First-principles data

| Formula | System | Method | Remark | Transition-state C–H bond length for the bond being broken [Å] | abs(ν_imag) at the TS, rigid slab [1/cm] | net charge on the adsorbate at the saddle point (Bader partitioning) [e] | ZPE difference between transition state and initial state [eV] |
|---|---|---|---|---|---|---|---|
| the reaction Ir(acac)3* → Ir(CH3C(O)CC(CH3)O)(acac)2* + H* on Ir(211) precovered with 2.2 B per nm² | 1.82 nm² cell, acac: acetylacetonate | rev-vdW-DF2 | - | 1.64 | 1014 | -0.06 | -0.21 |
| CH4* → CH3* + H* on Al/Co-terminated CoAl(110) with 6.6 preadsorbed Al(CH3) per nm² | 0.91 nm² of surface per periodic cell | rev-vdW-DF2 | the barrier may be too high, as the path starts above the reactants' lowest state | 1.48 | 1003 | -0.26 | -0.12 |